Calculated properties

HfNa2SO6 (space group R-3) / MACE-MPA-0 (machine-learned potential) / volume: 10.5 Å³ per atom
NbTiMn4 (space group F-43m) / r²SCAN (remark: doubtful) / formation energy: -0.04 eV per atom
AlPt2V (space group Fm-3m) / r²SCAN / net magnetic moment: 0.59 μB per atom
Cs2AuH5 (space group I4mm) / PBEsol / formation energy: -0.21 eV per atom
PtZrBa (space group P4/nmm) / PBEsol / formation energy: -0.66 eV per atom
BeK2Cs2Sb2 (space group R-3m) / PBEsol (remark: doubtful) / static dielectric constant: 8.6
WTa2TiN4 (space group P3m1) / PET-OMAD-S (machine-learned potential) / lowest optical phonon at the zone centre (negative if imaginary): 90.14 cm⁻¹
kesterite CZTSe (space group I-4), -2% uniaxial strain along [001] / PET-OMAD-S (machine-learned potential) / energy relative to the unstrained cell: 1.056 meV/atom / uniaxial stress, positive in tension: -0.726 GPa